DFT results

1. CrCoIr$_{3}$ in P$\bar{1}$, triclinic: DFT-r2SCAN electric field gradient V$_{zz}$ at Cr 1.39 ×10²¹ V/m², EFG asymmetry parameter η at the Cr site 0.88, modulus of the chromium nuclear quadrupole coupling e²Qq/h 5.03 MHz, highest-frequency Cr NQR line 2.82 MHz, electric field gradient V$_{zz}$ at Co -3.11 ×10²¹ V/m², EFG asymmetry parameter η at the Co site 0.20
2. EuYNi$_{2}$Ge$_{4}$ in Amm2, orthorhombic: DFT-r2SCAN electric field gradient V$_{zz}$ at Eu 5.91 ×10²¹ V/m², EFG asymmetry parameter η at the Eu site 0.32, modulus of the europium nuclear quadrupole coupling e²Qq/h 129 MHz, highest-frequency Eu NQR line 38.0 MHz, electric field gradient V$_{zz}$ at Y 2.28 ×10²¹ V/m², EFG asymmetry parameter η at the Y site 0.72
3. V$_{6}$FeGa in Pm$\bar{3}$, cubic: DFT-r2SCAN electric field gradient V$_{zz}$ at V 3.61 ×10²¹ V/m², EFG asymmetry parameter η at the V site 0.91, modulus of the vanadium nuclear quadrupole coupling e²Qq/h 4.54 MHz, highest-frequency V NQR line 0.886 MHz, electric field gradient V$_{zz}$ at Fe 0.00 ×10²¹ V/m², electric field gradient V$_{zz}$ at Ga 0.00 ×10²¹ V/m²
4. V2Co3Ga3 in Immm: DFT-r2SCAN electric field gradient V$_{zz}$ at V -3.46 ×10²¹ V/m², EFG asymmetry parameter η at the V site 0.76, modulus of the vanadium nuclear quadrupole coupling e²Qq/h 4.35 MHz, highest-frequency V NQR line 0.876 MHz